[PBEsol on r2SCAN+rVV10 geometries] a free-standing (110) film of 4 cation layers cut from monoclinic (P21/c) Hf0.5Zr0.5O2, Hf and Zr in alternate planes, bare (remark: not checked against measurements): specific surface energy (mean of both faces) = 1.38 J/m², ΔE vs. bulk monoclinic (P21/c) = 825.2 meV per cation, total energy of the corresponding bulk phase relative to the bulk m-phase (P21/c) = 0.1 meV per cation, absolute value of the vacuum-level discontinuity across the film = 0.02 eV
[one-shot HSE06 on r2SCAN+rVV10 orbitals and geometries] free-standing (011) slab of monoclinic (P21/c) HfO2 with 8 cation layers, each surface carrying 3 added HCl per 37 Å² (remark: not checked against measurements): specific surface energy (mean of both faces, relative to the crystal and free HCl at 0 K) = -0.19 J/m², energy with respect to the bulk monoclinic (P21/c) phase and isolated HCl at 0 K = -56.4 meV per cation, binding energy per adsorbed HCl relative to the pristine film (negative for favorable binding) = -1.402 eV
[PBEsol on r2SCAN+rVV10 geometries] unsupported 8-cation-layer ZrO2 (112) slab cleaved from the tetragonal P42/nmc phase, Miller indices referred to a 3.6 × 3.6 × 5.2 Å cell, 1 HCl adsorbed per 37 Å² surface cell on each side (remark: not checked against measurements; it may have no barrier to the lower form; only metastable): specific surface energy (mean of both faces, relative to the crystal and free HCl at 0 K) = 0.55 J/m², energy with respect to the bulk monoclinic (P21/c) phase and isolated HCl at 0 K = 237.9 meV per cation, binding energy per adsorbed HCl relative to the pristine film (negative for favorable binding) = -2.396 eV
[DFT-PBEsol] Pb (space group Fm-3m), (332) surface, unreconstructed, vicinal to (111) (remark: not checked against measurements): specific surface energy = 0.41 J/m² [lab value: Pb (Fm-3m): mean surface energy = 0.62 J/m² (high temperature, near melting point)]
[RPBE on rescaled PBEsol geometries] Ir (space group Fm-3m), (331) surface, unreconstructed, vicinal to (111) (remark: not checked against measurements): specific surface energy = 2.45 J/m²